Simulation summary

Calculations on V_O containing one H in a-InGaZnO4 (site-averaged) with DD-PBE0 (remark: a learned potential made the glass; not checked against measurements; leaves out sites that trap nothing, so probably too deep for the whole film; some of its traps are shallow in r2SCAN, and may ionise in a larger cell) yield a (+/-) defect level below the bottom of the conduction band of -0.42 eV and a (+1/-1) charge transition level below the conduction band minimum, after any downhill hop in each charge state of -0.49 eV.